Calculated properties

Q: What does r2SCAN+rVV10 give for BF₃(ads) on dehydrated amorphous SiO₂, 1.4 free OH per 100 Å², strained Si exposed (coverage 0.69 per nm², intact) (remark: one small patch, and a learned potential made the glass; the surface is metastable, as it has a lower form; at best metastable, as a reacted form is lower in r2SCAN+rVV10)?
A: The adsorption-induced deformation energy of the surface is 0.49 eV, the adsorbate distortion energy is 1.20 eV, the interaction energy of adsorbate and substrate frozen in their adsorbed geometries is -2.48 eV, the dispersion component of the adsorption energy from the nonlocal correlation functional is -0.24 eV, the adsorption-induced change in zero-point energy is 0.02 eV and the highest harmonic vibrational frequency of the adsorbate is 1203 1/cm.

Q: What does ωB97M-V//r2SCAN+rVV10 give for the reaction Ba* + F* + Sn(acac)2(g) → Ba(acac)* + SnF(acac)(g) at a top Ba atom (originally bonded to 7 F) on BaF₂ surface with (111) orientation (1.48 nm² cell) (remark: not checked against measurements)?
A: The energy of reaction for ligand uptake is 0.01 eV.